Simulation summary

At the HSE06 level, a 2D form of MnAsSe4 (C2/m) (1 layer thick) shows a magnetic moment per atom of 0.39 μB per atom.
At the PBEsol level, BaMnIn3 (Pm-3m) shows a magnetic moment per atom of 0.29 μB per atom.
According to PBEsol, a (11-20) slab of BaRhBiO6 (P312) (5.4 Å thick film) has a magnetic moment per atom of 0.00 μB per atom.
At the r²SCAN level, Fe8Sn (I4/mmm) (remark: doubtful: it relaxed to a cell whose proportions differ from the given one's by over 8%) shows a magnetic moment per atom of 2.41 μB per atom.
At the HLE17 level, a (110) slab of rock-salt AmP (8.0 Å thick film) shows a magnetic moment per atom of 3.00 μB per atom.
According to HISS, Ca2FeO3Br (P4/nmm) (remark: not the ground state) has a magnetic moment per atom of 0.71 μB per atom.
According to PBEsol, a (010)-oriented film of Ti2Al (thickness ~9 Å, Ga replacing the outermost Al atoms) has a magnetic moment per atom of 0.11 μB per atom.
At the HISS level, FeMnPtPd2Ni3 (Pm) (remark: doubtful: the cell isn't fully relaxed) shows a magnetic moment per atom of 1.43 μB per atom.
According to PBEsol, the (001) surface of NaRhF6 (Fm-3m) (8.3 Å film) has a magnetic moment per atom of 0.25 μB per atom.
According to r²SCAN, Mn7AsP3 (P-6m2) has a magnetic moment per atom of 1.77 μB per atom.
At the HSE06 level, VMoSn3Te10 (Cm) shows a magnetic moment per atom of 0.16 μB per atom.
According to HISS, a (11-20) slab of CoPt2Ni (R-3m) (4.0 Å thick film) has a magnetic moment per atom of 1.08 μB per atom.